Computed values

Calculations on Li₄SnSiS₆ in P1 (+1.5% uniaxial strain along [100]) with DFT (PBEsol) yield a median optical excitation energy of 6.213 eV, a strain-induced change in total energy of 0.564 meV atom⁻¹ and an applied uniaxial stress (σ > 0 for tension) of 0.653 GPa.
With r2SCAN meta-GGA, we obtain for Ag₂InGaO₄ in P-3m1 a median optical excitation energy of 5.573 eV.
With HSE06+BSE, we obtain for Mg₂C₃ in Pnnm (at 3 GPa) a median optical excitation energy of 6.274 eV.
With r2SCAN meta-GGA, we obtain for Zn₈SeTe₇ in Pmm2 (+2.4% shear strain between [100] and [001]) a median optical excitation energy of 4.944 eV, a strain-induced change in total energy of 1.638 meV atom⁻¹ and a shear stress τ of 0.799 GPa.
With DFT (PBEsol), we obtain for Sn₃GeO₈ in Immm (-0.8% biaxial strain in the (001) plane) a median optical excitation energy of 8.615 eV, a strain-induced change in total energy of 2.886 meV atom⁻¹ and an average in-plane stress (tensile positive) of -4.642 GPa.
With MS0, we obtain for NaScW₂O₈ in P-3m1 a median optical excitation energy of 8.129 eV.
With rev-vdW-DF2, we obtain for beta-PbO in Pbcm (+2% uniaxial strain along [010], other dimensions held) a median optical excitation energy of 4.675 eV, a strain-induced change in total energy of 0.543 meV atom⁻¹ and an applied uniaxial stress (σ > 0 for tension) of 0.757 GPa.
Calculations on Cd₄Hf₃SnO₁₂ in P-1 (+3% uniaxial strain along [001], other dimensions held) with r2SCAN meta-GGA yield a median optical excitation energy of 8.140 eV, a strain-induced change in total energy of 10.12 meV atom⁻¹ and an applied uniaxial stress (σ > 0 for tension) of 8.829 GPa.
With mBJ, we obtain for SrP₃ in C2/m a median optical excitation energy of 4.609 eV.
With DFT (PBEsol), we obtain for ZnInAsSe in R3m (+4.5% biaxial strain in the (0001) plane) a median optical excitation energy of 2.849 eV, a strain-induced change in total energy of 33.59 meV atom⁻¹ and an average in-plane stress (tensile positive) of 4.454 GPa.
Calculations on Pb₂Hf₂ZrO₈ in C2/m (at 20 GPa) with DFT (PBEsol) yield a median optical excitation energy of 7.256 eV.
With PBEsol+U, we obtain for ZnTe in P4₂/mnm a median optical excitation energy of 4.312 eV.
With MS2, we obtain for YGaN₂ in P-3m1 a median optical excitation energy of 4.744 eV.
With G0W0+BSE, we obtain for PbN3Br in P21/m a median optical excitation energy of 5.690 eV.
With DFT (PBEsol), we obtain for SiGe in P-4m2 a median optical excitation energy of 3.486 eV.
Calculations on CsInBiH in P3m1 (-1% biaxial strain in the (0001) plane) with sX-LDA yield a median optical excitation energy of 2.497 eV.
Calculations on NaLiHfTeO₆ in R3 with DFT (PBEsol) yield a median optical excitation energy of 8.770 eV.
With HSE06+BSE, we obtain for Kr in Fm-3m a median optical excitation energy of 10.08 eV.
Calculations on SbN9 in R-3 (at 2 GPa) with r2SCAN+D3(BJ) yield a median optical excitation energy of 5.730 eV.
With r2SCAN meta-GGA, we obtain for Cs₂MgIBr₃ in Immm (at 1.5 GPa) a median optical excitation energy of 8.867 eV.
With LAK, we obtain for HgTe in P3₂21 a median optical excitation energy of 3.388 eV.
With M11-L, we obtain for Ga₄Al₄P₅As₃ in Pmm2 (at 8 GPa) a median optical excitation energy of 5.086 eV.
Calculations on AgBi₂S₃F in P2₁/m with r2SCAN meta-GGA yield a median optical excitation energy of 3.816 eV.
Calculations on SiC₂N₄ in Pn-3m (+3.6% biaxial strain in the (111) plane, other dimensions held) with DD-PBE0 yield a median optical excitation energy of 9.647 eV.
Calculations on OsO₄ in C2/c (at 1.5 GPa) with rev-vdW-DF2 yield a median optical excitation energy of 5.527 eV.
Calculations on Cu3AgZn2Si2Te8 in C2 (-0.5% biaxial strain in the (010) plane) with r2SCAN meta-GGA yield a median optical excitation energy of 3.788 eV, a strain-induced change in total energy of 0.306 meV atom⁻¹ and an average in-plane stress (tensile positive) of -0.332 GPa.
Calculations on MgB₂GeO₆ in R-3 with TM yield a median optical excitation energy of 11.65 eV.
Calculations on CsInSe in P4/nmm with SCAN yield a median optical excitation energy of 3.584 eV.
Calculations on InNbO₄ in P2/c (+1.5% uniaxial strain along [010]) with LAK yield a median optical excitation energy of 7.208 eV, a strain-induced change in total energy of 1.207 meV atom⁻¹ and an applied uniaxial stress (σ > 0 for tension) of 2.365 GPa.
Calculations on Sr₂Sc₂O₅ in P4/mmm with r2SCAN meta-GGA yield a median optical excitation energy of 8.358 eV.
Calculations on MoTe2 in P-6m2 (at 2 GPa) with r2SCAN+rVV10 yield a median optical excitation energy of 3.274 eV.
With rev-vdW-DF2, we obtain for Zr2SOH2Br2 in Pm (+3.6% shear strain between [100] and [010]) a median optical excitation energy of 5.374 eV, a strain-induced change in total energy of 4.711 meV atom⁻¹ and a shear stress τ of 2.450 GPa.